DFT results

r2SCAN on HSE06 geometries run on A-La2O3, nearest-neighbor Y_La–Zr_La pair, charge state 0, total spin 1/2, point group approx. Cs (remark: this charge is never the stable one) finished: combined contribution of all lanthanum atoms to the net spin magnetisation = 0.38 electrons, combined contribution of all oxygen atoms to the net spin magnetisation = 0.45 electrons, combined contribution of all yttrium atoms to the net spin magnetisation = 0.00 electrons, combined contribution of all zirconium atoms to the net spin magnetisation = 0.16 electrons